{"formula": "MgZn3O4", "sg": "R3m, #160", "xc": "TASK", "theoretical TASK band gap indirectness (E_dir − E_g) [eV]": 0.00}
{"formula": "Mn2BiTe", "sg": "I4/mmm", "xc": "DFT (r2SCAN)", "largest site-resolved magnetic moment [μ_B]": 4.15, "saturation magnetisation μ_0M_s [T]": 0.00, "magnitude of the spin polarization at the Fermi level [%]": 0.00, "energy by which FM order is favored over the best competing order [meV per magnetic atom]": -129.3}
{"formula": "Rb2Er(SeO3)F3", "sg": "R3m, #160", "case": "gap: G0W0", "xc": "the Bethe-Salpeter equation (on r²SCAN's bands)", "E_b^BSE (lowest singlet exciton) [eV]": 1.712, "energy offset ΔE of the lowest optically bright exciton from the lowest singlet state [meV]": 0.000, "energy difference ΔE between the first non-dark singlet state and the lowest singlet state [meV]": 0.000, "total oscillator strength of the lowest bright exciton [per nm³]": 1.74, "lowest bright exciton oscillator strength for optimally polarised light [per nm³]": 2.6, "ΔE_ST [meV]": 1136.9}
{"formula": "GaSbO4", "sg": "Cmmm, #65", "case": "temperature: 300", "xc": "Boltzmann equation in PET-MAD, on a structure that the potential relaxed and DFT didn't", "Tr(κ_L)/3 at room temperature (BTE, ML interatomic potential) [W/m-K]": 30.50, "largest principal value of the lattice thermal conductivity tensor at room temperature (machine learning interatomic potential, phonon BTE) [W/m-K]": 40.17, "smallest eigenvalue of κ_lat (ML potential, phonon BTE, T = 300 K) [W/m-K]": 17.68, "max/min LTC anisotropy at room temperature (MLIP-BTE)": 2.27, "isotropic average of κ_l at room temperature in the absence of isotopic disorder (MLFF-based Boltzmann transport calculation) [W/m-K]": 30.88, "phonon ⟨Γ/ω⟩ at room temperature (MLIP, BTE) [%]": 0.97}
{"formula": "Mn2HF3", "sg": "Cmcm, #63", "xc": "r²SCAN+U", "volume [Å³ per atom]": 12}
{"formula": "KBeAs", "sg": "P6_3/mmc, #194", "xc": "r²SCAN+rVV10", "crystallographic density D_x [g/cc]": 3.05, "energy relative to the most stable decomposition products [meV per atom]": 15, "cohesive energy [eV/atom]": 3.16}
{"formula": "Ti5C4O", "sg": "I4/m, #87", "xc": "DFT (r2SCAN)", "crystallographic density D_x [g/cc]": 5.01, "energy relative to the most stable decomposition products [meV per atom]": 1, "cohesive energy [eV/atom]": 7.08, "electronic density of states at the Fermi level N(E_F) [per eV per atom]": 0.28}
{"formula": "Hf2O", "sg": "P-3m1, #164", "xc": "DFT (r2SCAN)", "magnetic moment per atom [μB per atom]": 0.0}
{"formula": "NaLiTe6 (20-21) surface", "sg": "P3m1, #156", "xc": "r²SCAN+rVV10", "γ_surf [J/m2]": 0.3}
{"formula": "DyCuZnAl2", "sg": "I4mm, #107", "xc": "DFT (PBEsol)", "crystallographic density D_x [g/cc]": 6.65, "electronic density of states at the Fermi level N(E_F) [per eV per atom]": 0.38}
{"formula": "AlSiS", "sg": "R-3m, #166", "case": "temperature: 300", "xc": "r²SCAN+D4", "lattice contribution to the c-axis thermal conductivity at room temperature from Boltzmann transport theory at the r2SCAN level [W/m-K]": 3.42}
{"formula": "TaV2O6", "sg": "P1, #1", "xc": "r²SCAN+U", "crystallographic density D_x [g/cc]": 6.12, "energy relative to the most stable decomposition products [meV per atom]": 87}
{"formula": "KAl2GeAs", "sg": "P2/m", "xc": "r²SCAN+rVV10", "G-modulus [GPa]": 32, "Young's modulus E [GPa]": 78}
{"formula": "ZnAlNOF6 (20-1) surface", "sg": "C2/m, #12", "xc": "DFT (r2SCAN)", "γ_surf [J/m2]": 0.4}
{"formula": "Sr5La19Bi3S29", "sg": "P1, #1", "xc": "DFT (r2SCAN)", "E_f [eV/atom]": -2.3}
{"formula": "Be7SiN6", "sg": "Pmm2", "xc": "DD-RSH-CAM", "theoretical smallest vertical gap relative to the band gap E_g, both from DD-RSH-CAM [eV]": 0.04}